formula & symmetry & system & theory & remark & only stable charge state q [e] \\
\hline
cubic BAs & - & In on the B site (In$_{\mathrm{B}}$) & r²SCAN with HSE06 band edges & - & 0.00 \\
tetragonal BaTiO$_3$ & P4mm & In on the Ti site (In$_{\mathrm{Ti}}$) & r²SCAN with HSE06 band edges & the perfect host is probably unstable at 0 K; a further charge may be stable; this method missed its lab check & -1 \\